{"formula": "Pt₂Mo", "sg": "No. 71", "xc": "r²SCAN+rVV10", "spin polarization of the current (negative for minority spin) [%]": 0.00, "root-mean-square Fermi speed ⟨v_F²⟩^(1/2) [10⁵ m/s]": 5.99, "lowest plasma frequency ωp along any direction [eV]": 4.41, "product of bulk resistivity and electron mean free path [10⁻¹⁶ Ω m²]": 8.5, "product of bulk resistivity and mean free path along the most favourable axis [10⁻¹⁶ Ω m²]": 5.1, "ρ × λ (worst-case axis) [10⁻¹⁶ Ω m²]": 15.0}
{"formula": "Hg12Sb", "sg": "Im-3", "xc": "r2SCAN meta-GGA", "ΔHf [eV/atom]": 0.1}
{"formula": "Hf2MoCr3", "sg": "R-3m", "xc": "r²SCAN+rVV10", "net magnetic moment μ [μ_B/atom]": 0.0}
{"formula": "SnAl₂O₄", "sg": "No. 40", "case": "gap: HSE06, wavelength: 589, thickness: 500", "xc": "r²SCAN with independent particles and HSE06's gap, at 589 nm", "real part of the refractive index at 589 nm (provided the direct gap exceeds the photon energy)": 1.893, "optical birefringence at λ = 589 nm (provided ħω is below the direct bandgap)": 0.103}
{"formula": "NbTaB", "sg": "No. 63", "xc": "r²SCAN+rVV10", "K0 [GPa]": 242}
{"formula": "MAX-phase SnHf₂N", "xc": "DFT-LDA", "K0 [GPa]": 173}
{"formula": "Sr4Cd3Tl", "sg": "I4/mmm", "xc": "r²SCAN, from the Fermi surface", "direction-averaged plasma frequency [eV]": 3.95}
{"formula": "Ca2V2O7", "sg": "P-1", "xc": "HSE06 hybrid DFT", "net magnetic moment μ [μ_B/atom]": 0.0}